{"formula": "orthorhombic S", "sg": "Pbam", "case": "at 4.5 GPa", "xc": "PW91", "remark": "doubtful: it includes the strain energy of another functional's geometry", "enthalpy difference with respect to the P3221 structure [meV atom⁻¹]": 189.1}